Sn5GeSi10 in P2
functional: GFN1-xTB (tight binding)
modulus of rigidity (Hill average): 26.81 GPa
modulus of elasticity (Hill average): 70.78 GPa
Voigt-Reuss-Hill Poisson ratio ν_VRH: 0.320
HV (empirical estimate): 4.049 GPa
polycrystalline longitudinal elastic wave velocity vl: 5.010 km s⁻¹
polycrystalline transverse sound velocity: 2.578 km s⁻¹

Ti₂N₂ClBr in Pmm2
functional: LDA
modulus of rigidity (Hill average): 43.75 GPa
modulus of elasticity (Hill average): 106.9 GPa
Voigt-Reuss-Hill Poisson ratio ν_VRH: 0.221

ZnSiN₂ in P3m1
functional: GGA-PBEsol
modulus of rigidity (Hill average): 94.31 GPa
modulus of elasticity (Hill average): 241.5 GPa
C11: 319.3 GPa
C12: 125.3 GPa
C13: 90.83 GPa

CdZnS₂ in P3m1
functional: GGA-PBE
modulus of rigidity (Hill average): 22.52 GPa
modulus of elasticity (Hill average): 59.98 GPa
C11: 87.14 GPa
C12: 44.84 GPa
C13: 39.14 GPa

CdZnSSe in P3m1
functional: Stillinger-Weber (force field)
modulus of rigidity (Hill average): 35.09 GPa
modulus of elasticity (Hill average): 89.99 GPa
C11: 115.8 GPa
C12: 48.40 GPa
C13: 41.56 GPa
C33: 125.1 GPa

CsRu2O6 in Fd-3m
functional: MACE-MPA-0 (machine-learned potential)
modulus of rigidity (Hill average): 52.71 GPa
modulus of elasticity (Hill average): 135.4 GPa
C11: 160.5 GPa
C12: 77.10 GPa
C44: 61.63 GPa
Voigt-Reuss-Hill Poisson ratio ν_VRH: 0.285

Li2NiFeO4 in I-4m2
functional: MACE-MPA-0 (machine-learned potential)
modulus of rigidity (Hill average): 74.33 GPa
modulus of elasticity (Hill average): 183.6 GPa
C11: 204.5 GPa
C12: 82.71 GPa
C13: 83.50 GPa
C33: 144.2 GPa

Nb₃ReS₈ in R3m
functional: LDA
modulus of rigidity (Hill average): 44.11 GPa
modulus of elasticity (Hill average): 108.1 GPa
C11: 216.5 GPa
C12: 57.37 GPa
C13: 14.84 GPa
C33: 75.14 GPa